GaSc4SiO (Cmcm, #63) by DFT-r2SCAN => shortest Sc–O distance 2.08 Å, shortest Sc–Ga distance 2.81 Å, shortest Sc–Si distance 2.81 Å
SnLi2I6 (P-31m, #162) by r2SCAN+rVV10 => electron density-of-states effective mass 0.81 m_e, electron effective density of states (Nc) at room temperature 1.8e+19 per cm³, energy separation between the two lowest conduction bands 3.74 eV, hole effective mass mp* 1.4 m_e, density of states effective mass of holes 5.9 m_e, effective DOS Nv (T = 300 K) 3.6e+20 per cm³
ilmenite-type TiCoO3 by r2SCAN+U => electron effective mass m* 6.10 m_e
Pt7YCa2P3 (I-4m2, #119) by DFT-r2SCAN => mean imaginary part of the interband dielectric function from 800 to 2500 nm 32
SmRhBi (Pnma) by DFT-r2SCAN => absorptive part of the interband relative permittivity at 0.5 eV 32, absorptive part of the interband relative permittivity at 0.75 eV 18, absorptive part of the interband relative permittivity at 1 eV 14, absorptive part of the interband relative permittivity at 1.25 eV 17, absorptive part of the interband relative permittivity at 1.5 eV 15, absorptive part of the interband relative permittivity at 2 eV 13
AgGa8 (I4/mmm) by DFT-r2SCAN => colour parameter L* 96, CIELAB red-green coordinate a* 0.00, b* (CIELAB color) 0.00, CIELAB chroma C* 0.00
Ir3Si (I4/mcm, #140) by DFT-r2SCAN => n(Ir 5d) per atom summed over filled states 7.9, occupied Ir 5d band centre relative to EF -3.63 eV, n(Si 3p) per atom summed over filled states 2.7, occupied Si 3p band centre relative to EF -5.55 eV
Ba2Au4InAl3 (P-4m2) by DFT-r2SCAN => enthalpy of formation -0.6 eV per atom
GaPd2 (Pnma, #62) by DFT-r2SCAN => modulus of rigidity (G) 47.9 GPa, tensile modulus 131 GPa, ν 0.37, calculated density 10.7 g/cm3, bulk modulus 163 GPa, A^U 0.47
MnCoRuGa (F-43m) by DFT-r2SCAN => absorptive part of the interband relative permittivity at 0.5 eV 55, absorptive part of the interband relative permittivity at 0.75 eV 30, absorptive part of the interband relative permittivity at 1 eV 27, absorptive part of the interband relative permittivity at 1.25 eV 28, absorptive part of the interband relative permittivity at 1.5 eV 26, absorptive part of the interband relative permittivity at 2 eV 27
TaAlBa2O6 (R-3m, #166) by DFT-r2SCAN => modulus of rigidity (G) 71.3 GPa, tensile modulus 183 GPa, ν 0.28, calculated density 7.14 g/cm3, bulk modulus 141 GPa, A^U 0.49
Pa2PbNa2O7 (Imm2, #44) by DFT-r2SCAN => shortest Pa–O distance 2.04 Å, shortest Na–O distance 2.29 Å, shortest Pb–O distance 2.41 Å
SrAgSn (Imm2) by DFT-r2SCAN => Sr 4d PDOS at EF (states/eV/Sr atom) 0.39, Ag 4d PDOS at EF (states/eV/Ag atom) 0.031, Sn 5s PDOS at EF (states/eV/Sn atom) 0.041, Sn 5p PDOS at EF (states/eV/Sn atom) 0.32
YbK6I8 (Fm-3m, #225) by r2SCAN+rVV10 => average atomic basin volume of potassium from Bader analysis 22.9 Å^3, average atomic basin volume of ytterbium from Bader analysis 18.5 Å^3, average atomic basin volume of iodine from Bader analysis 59.0 Å^3
SrCa7Mn8O21 (P1) by r2SCAN+U => DOS(EF) 0.099 per eV per atom
ScAl3N4 (Cm) by r2SCAN shifted to the HSE06 gap => direct-transition absorption onset at α = 1 × 10⁴ cm⁻¹ 5.17 eV, computed absorption onset relative to the band gap 0.14 eV, direct-transition absorption onset at α = 10 × 10⁴ cm⁻¹ 5.51 eV, optical absorption coefficient for vertical transitions at a wavelength of 589 nm 0.00 per μm, ideal solar conversion efficiency of a 0.5 micron thick PV cell without phonon-assisted absorption 0.0 %